First-principles data

| Formula | System | Method | Remark | Thermodynamic transition level (0/-1) with respect to the valence band maximum of orthorhombic Hf0.5Zr0.5O2 [eV] | Thermodynamic transition level (-1/-2) with respect to the valence band maximum of orthorhombic Hf0.5Zr0.5O2 [eV] |
|---|---|---|---|---|---|
| O vacancy near the o-Hf0.5Zr0.5O2(100)/a-SiO2 interface | 1.8 Å into the orthorhombic Hf0.5Zr0.5O2 from interface 2, at a site bonded to 1 Hf + 2 Zr | r2SCAN | one site in one model; a metastable level in HSE06; the same calculation in HSE06 missed its lab check | 4.15 | 4.10 |